Formula & Symmetry & System & Functional & Remark & Substitution energy E_sub [eV] \\
\hline
In3Ga3Se8 & R-3m & Cl substituting for Se (next to 2 Ga and 2 In), 1 in 16 & PET-OMAD-S (machine-learned potential) & - & -0.3 \\
Fe2Bi5O12 & P-1 & Se substituting for O (site 3 of 4), 1 in 24 & MS1 & not the ground state; doubtful: it includes the strain energy of another functional's geometry & 3.6 \\
NbSe2 & P63/mmc & Y substituting for Nb (site 2 of 2), 1 in 12 & PET-MAD-S 1.6 (machine-learned potential) & doubtful: it includes the strain energy of another functional's geometry & -1.0 \\
La₆Pd₁₃Zn₄ & #229 & Pd-site Co (CoPd) (6-fold site), 1/26 substitution & PBEsol & - & 1.3 \\
Mg₂O₄Si & #164 & Mg-site Ta (TaMg) (site 1 of 2), 1/8 substitution & LDA & doubtful: it includes the strain energy of another functional's geometry & 5.6 \\
monoclinic fergusonite LuNbO₄ & - & Nb-site Bi (BiNb), 1/4 substitution & r2SCAN & - & 7.6 \\
Al₃N₂P & #8 & Al-site Ge (GeAl) (site 5 of 6), 1/36 substitution & HSE06 & doubtful: the cell isn't fully relaxed & 3.1 \\
L12 Ag₃In & - & In-site Cu (CuIn), 1/8 substitution & r2SCAN & doubtful & 0.4 \\
B₄Ir₃Rh₃Sc₂ & #10 & Rh-site Fe (FeRh) (site 1 of 3), 1/6 substitution & BEEF-vdW & doubtful: it includes the strain energy of another functional's geometry & 0.5 \\
CHfSZr & #187 & S-site F (FS) (next to 6 Hf), 1/8 substitution & MS0 & doubtful: it includes the strain energy of another functional's geometry & 0.1 \\
Mn₄ScTi & #216 & Sc-site Hf (HfSc), 1/4 substitution & r2SCAN & doubtful & -0.6 \\
BClH₄Na₂O₄ & #129 & Cl-site Br (BrCl), 1/4 substitution & LDA & doubtful: it includes the strain energy of another functional's geometry & 0.5 \\